{"compound": "CdS", "space_group": "P63mc", "system": "S on Cd's site, site 2b at 1/3 2/3 0.17", "method": "r2SCAN+rVV10 with HSE06 band edges", "unpaired electron number in the q = +2 state": 0.00, "unpaired electron number in the q = +1 state": 1, "unpaired electron number in the q = 0 state": 0.00, "unpaired electron number in the q = -1 state": 1, "unpaired electron number in the q = -2 state": 0.00}
{"compound": "rhombohedral Bi2Te3", "space_group": "R-3m", "system": "Te migration by the interstitial mechanism, path: the easiest", "method": "HSE06 on a learned potential's paths", "migration energy [eV]": 0.86}
{"compound": "BaZn(CN2)2", "space_group": "Pbca, No. 61", "system": "(010) surface, ZnN2-terminated, with C beneath", "method": "r2SCAN", "occupied surface-state energy relative to the VBM [eV]": 0.20, "depth of empty surface states below the conduction band minimum [eV]": 0.21, "directionally averaged tensile surface stress [N/m]": 0.0}
{"compound": "beta-gallia", "space_group": "C2/m, No. 12", "system": "C substitutional on O next to a Ti substitutional on Ga", "method": "HSE06", "remark": "C_O–Ti_Ga(+6) has rearranged away from the named sites; C_O–Ti_Ga(+6) may not be converged; the host may rearrange around C_O–Ti_Ga(+6)", "spin magnetic moment in the +6 charge state [μB]": 1}
{"compound": "chalcopyrite beryllium silicon nitride", "system": "Si-on-Be antisite defect", "method": "r2SCAN with HSE06 band edges", "remark": "further charges may be stable", "trap level E_t − E_v (2+/0) [eV]": 4.55, "trap depth E_c − E_t (2+/0) [eV]": 0.32}
{"compound": "monoclinic zirconium oxide", "space_group": "P21/c, No. 14", "system": "Ga substitutional on Zr next to a Sr substitutional on Zr", "method": "r2SCAN", "metastable trap level E_t − E_v (2−/3−) [eV]": 1.17}
{"compound": "monoclinic hafnium dioxide", "space_group": "P21/c, No. 14", "system": "C substitutional on O next to a W substitutional on Hf", "method": "PBE0", "remark": "the host may rearrange around C_O–W_Hf(+4); C_O–W_Hf can rearrange into a lower defect", "trap level E_t − E_v (4+/2+) [eV]": 2.60}
{"compound": "4H-carborundum", "system": "As substitutional on Si next to a B substitutional on Si", "method": "r2SCAN", "energy of the lowest-lying structure found with net charge 0 and pair distance 4.36 Å, referenced to the closest pair [eV]": 0.20}
{"compound": "příbramite (copper antimony diselenide)", "system": "(100) surface, terminated by 2 Se, with Sb beneath", "method": "r2SCAN+rVV10", "specific surface energy [J m⁻²]": 0.53}
{"compound": "ε-Au3In", "system": "(010) surface, terminated by half a plane of Au, with AuIn beneath", "method": "r2SCAN", "workfunction [eV]": 4.72}
{"compound": "1T-zirconium disulphide", "system": "F substitutional on S", "method": "HSE06", "remark": "further charges may be stable", "trap level E_t − E_v (1+/0) [eV]": 1.69, "donor ionization energy (1+/0) [eV]": 0.02}
{"compound": "Cu3Au-type MnZn3", "system": "(110) surface, terminated by half a plane of MnZn, with 2 Zn beneath", "method": "r2SCAN", "specific surface energy [J m⁻²]": 1.38}
{"compound": "CdSc2Se4", "space_group": "Fd-3m", "system": "(100) surface, ending in half a plane of Cd over 2 Se, from the bulk band edges", "method": "HSE06", "CBM depth below vacuum [eV]": 4.76}
{"compound": "orthorhombic lanthanum disulphide", "system": "Cl substitutional on S, 8d site (0.13, 0.57, 0.24)", "method": "r2SCAN with HSE06 band edges", "trap level E_t − E_v (1+/0) [eV]": 1.29, "donor ionization energy (1+/0) [eV]": 0.02}
{"compound": "SrWON2", "space_group": "P1, No. 1", "system": "Mn substitutional on W, 1a (0.1, 0.16, 0.61)", "method": "r2SCAN with HSE06 band edges", "remark": "further charges may be stable", "zero-phonon transition energy for electron capture by the q = -1 defect [eV]": 0.78, "lattice reorganization energy λ (e⁻ capture, initial q = -1) [eV]": 0.76, "mean phonon energy ħω for electron capture at q = -1 [meV]": 41, "lower bound on the Huang–Rhys factor S for electron capture in charge state -1": 18.5, "classical energy barrier to non-radiative electron capture by the defect in charge state -1 [eV]": 0.00}
{"compound": "MgCd7O8", "space_group": "P3m1, No. 156", "system": "F substitutional on O, Wyckoff position 1b at (1/3, 2/3, 0.89)", "method": "HSE06", "trap level E_t − E_v (1+/0) [eV]": 1.44, "donor ionization energy (1+/0) [eV]": 0.02}
{"compound": "ThPSe", "space_group": "P4/nmm, No. 129", "system": "(001) surface, Se-terminated, with Th beneath", "method": "r2SCAN", "workfunction [eV]": 4.26}
{"compound": "zirconium(IV) silicate", "space_group": "I41/amd, No. 141", "system": "oxygen divacancy", "method": "HSE06", "trap level E_t − E_v (2−/3−) [eV]": 6.17, "trap depth E_c − E_t (2−/3−) [eV]": 0.28}
{"compound": "As0.533Bi1.467Te3", "space_group": "R-3m, No. 166", "system": "random mixed crystal", "method": "r2SCAN+rVV10", "atomic volume [Å³ per atom]": 33.6}
{"compound": "ScAlN2", "space_group": "Pmc21, No. 26", "system": "Sc vacancy", "method": "r2SCAN with HSE06 band edges", "zero-phonon transition energy for electron capture by the q = -2 defect [eV]": 2.16, "lattice reorganization energy λ (e⁻ capture, initial q = -2) [eV]": 0.47, "mean phonon energy ħω for electron capture at q = -2 [meV]": 73, "lower bound on the Huang–Rhys factor S for electron capture in charge state -2": 6.5, "classical energy barrier to non-radiative electron capture by the defect in charge state -2 [eV]": 1.51, "free-to-bound emission peak (radiative electron capture, initial q = -2) [eV]": 1.69}
{"compound": "Zn4B6O13", "space_group": "I-43m, No. 217", "system": "Mn substitutional on Zn", "method": "HSE06", "trap level E_t − E_v (1+/0) [eV]": 1.16, "donor ionization energy (1+/0) [eV]": 4.32}
{"compound": "MnFeTe2", "space_group": "P-4m2, No. 115", "method": "r2SCAN+rVV10", "monolayer EA [eV]": 4.43, "layer thickness between outermost atomic planes [angstrom]": 3.43, "interlayer distance in the bulk crystal [angstrom]": 6.30, "shortest interlayer contact distance d_min [angstrom]": 4.04}
{"compound": "IrSb2", "space_group": "P21/c, No. 14", "system": "Ir vacancy", "method": "r2SCAN with HSE06 band edges", "zero-phonon transition energy for electron capture by the q = +1 defect [eV]": 0.44, "lattice reorganization energy λ (e⁻ capture, initial q = +1) [eV]": 0.08, "free-to-bound emission peak (radiative electron capture, initial q = +1) [eV]": 0.36, "emission FWHM at 300 K for electron capture in charge state +1 [eV]": 0.15}
{"compound": "FeVMoO7", "space_group": "P-1, No. 2", "system": "(010) surface, O-terminated, with FeO4 beneath, from the bulk band edges", "method": "r2SCAN+U", "CBM depth below vacuum [eV]": 5.12}
{"compound": "NaPrO2", "space_group": "I41/amd", "system": "interstitial H, in the growth that favours it most", "method": "r2SCAN with HSE06 band edges", "energy of formation for net charge +1 with the electron chemical potential at the VBM [eV]": -1.58, "energy of formation for net charge -1 with the electron chemical potential at the VBM [eV]": 5.23}
{"compound": "TaSn2", "space_group": "Fddd, No. 70", "system": "(010) surface, Sn-terminated, with Ta2Sn2 beneath", "method": "r2SCAN", "specific surface energy [J m⁻²]": 1.27}
{"compound": "cubic lutetium(III) oxide", "system": "(111) surface, terminated by 3 O, with 3 O and 3 O beneath", "method": "r2SCAN", "specific surface energy [J m⁻²]": 1.17}
{"compound": "LiNbCl6", "space_group": "R-3", "system": "Nb on Li's site", "method": "r2SCAN+rVV10 with HSE06 band edges", "remark": "further charges may be stable; The perfect crystal gains by a distortion that a defect or a carrier set off in another calculation, so it is probably unstable at 0 K, and these numbers are for the undistorted form", "trap level E_t − E_v (4+/3+) [eV]": 2.27, "trap depth E_c − E_t (4+/3+) [eV]": 0.85, "trap level E_t − E_v (3+/2+) [eV]": 2.53, "trap depth E_c − E_t (3+/2+) [eV]": 0.60}
{"compound": "Ti3WIr2", "space_group": "Cmmm", "system": "(110) surface, ending in Ti over W and, on the other side, ending in Ir over Ti and Ir", "method": "r2SCAN", "mean E_surf [J m⁻²]": 2.93, "average tensile surface stress (τ_11 + τ_22)/2 [N/m]": 2.8}
{"compound": "hexagonal lanthanum(III) oxide", "system": "Sr substitutional on La next to a La vacancy", "method": "HSE06", "remark": "the host may rearrange around Sr_La–v_La(0); the host may rearrange around v_La(0)", "binding energy of the complex (energy cost of separating the pair) for neutral pair from neutral constituents [eV]": 1.20}
{"compound": "epsilon-Fe2N-type tungsten hemicarbide", "system": "dilute F substitutional on C", "method": "r2SCAN", "ΔH_soln (at solute saturation) [eV]": 2.90, "solute-induced volume change [Å³ per solute atom]": 4.3}
{"compound": "palladium dinitrate", "space_group": "P21/c, No. 14", "method": "r2SCAN+rVV10", "theoretical band gap energy E_g of the free-standing monolayer [eV]": 1.96}